First-principles data

Task: estimate the r²SCAN on HSE06 geometries result for B on Ga's site next to Fe on Ga's site in wurtzite GaN in P63mc (charge +1, spin 3, about C1 symmetry, nucleus: Ga with 4 N at 1.93 to 1.95 Å, 3.16 Å from the atom with the most spin) (remark: a state with opposed spins is lower; not HSE06's ground state).
Answer: ⁶⁹Ga quadrupolar coupling constant C_Q 10.7 MHz and site spin magnetisation (Voronoi-cell integration) 0.005 electrons

Q: What does r²SCAN on HSE06 geometries give for Re on Ga's site in β-Ga2O3 in C2/m (charge +3, spin 1/2, on the Ga site with 6 O at a mean 2.00 Å, about Cs symmetry, nucleus: Ga with 4 O at 1.81 to 1.94 Å, 3.53 Å from the atom with the most spin, mean of 2 alike)?
A: The ⁶⁹Ga quadrupolar coupling constant C_Q is 31.0 MHz and the site spin magnetisation (Voronoi-cell integration) is 0.002 electrons.

Q: What does r²SCAN on HSE06 geometries give for F on O's site next to Ga on Mg's site in MgO in Fm-3m (charge +1, spin 1/2, about C4v symmetry, nucleus: Ga with 5 O at 1.94 to 2.15 Å, part of the defect and with the most spin) (remark: this charge is never the stable one)?
A: The ⁶⁹Ga quadrupolar coupling constant C_Q is -23.3 MHz and the site spin magnetisation (Voronoi-cell integration) is 0.414 electrons.

Q: What does DD-PBE0 on HSE06 geometries give for the Ge–Ga complex (Ge_Si–Ga_Si) in alpha-quartz SiO₂ in P3₂21 (charge 0, spin 1/2, about C1 symmetry, nucleus: Ga with 4 O at 1.75 to 2.01 Å, part of the defect, 2.01 Å from the atom with the most spin) (remark: HSE06, which gave the structure, may spread the hole too far)?
A: The ⁶⁹Ga quadrupolar coupling constant C_Q is 70.5 MHz and the site spin magnetisation (Voronoi-cell integration) is -0.006 electrons.